Calculated properties

crystal	symmetry	system	functional	remark	substitutional energy [eV]
Ba₄Ag₂Ga	R-3m	platinum atom occupying a silver lattice site, 1 in every 8 substituted	r2SCAN	-	-1.21
double perovskite Sr₂AlTaO₆	-	arsenic atom occupying an aluminum lattice site, 1 in every 4 substituted	BEEF-vdW	doubtful: it includes the strain energy of another functional's geometry	6.79
Sc₂Rh₄Pt₂B	I4/mmm	chlorine atom occupying a boron lattice site, 1 in every 4 substituted	r2SCAN+rVV10	-	4.67
β-MoB2	R-3m	Hf substituting for Mo, 1 in 8	r2SCAN+SOC	doubtful: it includes the strain energy of another functional's geometry	-0.83
Ba₂CaAu	P4/mmm	zinc atom occupying a gold lattice site, 1 in every 8 substituted	optB88-vdW	-	0.95
ScIn₃GaN₅	Imm2	aluminum atom occupying an indium lattice site (site 1 of 3), 1 in every 15 substituted	PBEsol	-	-2.75
La3Co3Sb	P63/m	Pb substituting for Sb, 1 in 4	r2SCAN	doubtful: the cells may differ in a second way, such as a distortion that only some of them made, so their differences needn't come from the stated change	0.98
TaPt₃S₄Se₄	P3m1	bromine atom occupying a sulfur lattice site (site 4 of 4), 1 in every 12 substituted	PET-OMAD-S (machine-learned potential)	doubtful: it includes the strain energy of another functional's geometry	-0.07
WMn₂Si	Fm-3m	molybdenum atom occupying a tungsten lattice site, 1 in every 8 substituted	PBEsol	-	0.02
WMo₂Se₂Te₄	P-6m2	bismuth atom occupying a tellurium lattice site (site 2 of 2), 1 in every 16 substituted	rVV10	-	1.27
TlGaF6	R-3	Si substituting for Ga, 1 in 4	r2SCAN	-	-2.38
ScZr₁₂Zn₃	P4/mmm	hafnium atom occupying a zirconium lattice site (site 3 of 5), 1 in every 24 substituted	r2SCAN+SOC	doubtful: it includes the strain energy of another functional's geometry	0.13
PdNi₆	I4/mmm	cadmium atom occupying a palladium lattice site, 1 in every 5 substituted	r2SCAN	-	0.14
Au3Ag3Ga	P63/m	Ge substituting for Ga, 1 in 4	r2SCAN+SOC	doubtful: it includes the strain energy of another functional's geometry	0.65
La₄InGe	P2₁/m	barium atom occupying a lanthanum lattice site (next to 2 Ge and 1 In), 1 in every 16 substituted	PBEsol	-	0.57
Y2Pt3AlGe4	P-4m2	Pb substituting for Ge (site 3 of 3), 1 in 16	r2SCAN	-	1.44